First-principles data

Compound & Space group & Functional & Mean atomic volume [A^3/atom] \\
\hline
Ni4LiSb & C2/m & r²SCAN+rVV10 & 11.9 \\